DFT results

DSH predicts that Nb_Zn in B4 zinc oxide (1 of 18 replaced) (remark: doubtful: the moment doesn't fit the electron count, so bands are partly filled on this k-mesh) has a calculated widest gap in the density of states around EF of 2.653 eV, a calculated HOMO-LUMO energy gap ΔEHL of 0.000 eV, a M_tot per cell of 2 μB and a largest atomic spin magnetic moment of 1.560 μB. Measurements on undoped ZnO (P63mc) find a band gap of 3.4 eV (298 K).